DFT results

polar o-Hf0.5Zr0.5O2 with 25% of the cations replaced by Ce, zero external stress, single Hf12Zr12Ce8O64 SQS cell, lowest-lying free (unconstrained) switching path found, 32-f.u. cell by r²SCAN+rVV10 (remark: not checked against measurements; the saddle is unconfirmed) → polarization switching barrier 9.0 meV per formula unit